Q: What does r²SCAN+rVV10 give for AlMe2(OiPr) adsorbed on hydroxylated monoclinic ZrO2(-111), with 4.5 bridging OH per nm² (molecular adsorption, coverage 0.75 nm⁻²) (remark: a bond of the surface opens)?
A: The shortest bond from adsorbate O to surface Zr is 2.22 Å, the shortest bond from adsorbate Al to surface O is 1.84 Å, the largest change in Al-O bond length on adsorption is 0.135 Å, the largest change in Al-C bond length on adsorption is 0.053 Å and the largest change in C-O bond length on adsorption is 0.037 Å.